Calculations on Zn₂VN₃ (space group Cmc2₁) with r2SCAN+rVV10 yield a D_calc of 5.45 g cm⁻³, a decomposition energy ΔE_d (compound minus competing phases) of -113 meV atom⁻¹ and an atomization energy per atom of 4.42 eV/atom.
With r2SCAN+rVV10, we obtain for BiRhSe2S (space group Pnma) a D_calc of 7.49 g cm⁻³ and an atomization energy per atom of 3.87 eV/atom.
With PBE, we obtain for PbS₂O₇ (space group C2/c) a ΔE_f of -1.31 eV/atom.
With r2SCAN, we obtain for Li2AuBi (space group Cmcm) a ΔE_f of -0.46 eV/atom.
With r2SCAN, we obtain for CrGe (space group Pnma) (spin-unpolarized) a bulk modulus K of 171 GPa.
Calculations on LaCuS2 (space group P21/c) with DD-r2SCANH with spin-orbit coupling yield a theoretical bandgap energy of 2.28 eV.
With r2SCAN+U, we obtain for RbCrICl₂ (space group Pc) a V/N of 30.8 Å³/atom.
Calculations on Fr₂CdNiF₆ (space group R3̄m) with r2SCAN+U yield a ΔE_f of -2.64 eV/atom.
Calculations on KAgFeTe₂ (space group I4̄m2) with r2SCAN yield a V/N of 29.4 Å³/atom.
With r2SCAN+U, we obtain for Sr2CoGaO5 (space group Pbam) a V/N of 12.5 Å³/atom.
Calculations on Cd₂ZrF₈ (space group I4̄2m) with r2SCAN0 yield a theoretical minimum direct energy gap of 8.64 eV, a D_calc of 5.34 g cm⁻³ and a decomposition energy ΔE_d (compound minus competing phases) of 14 meV atom⁻¹.
With r2SCAN+rVV10, we obtain for post-aragonite SrCO3 (space group Pmmn) a magnetic moment of 0.00 Bohr magnetons per atom.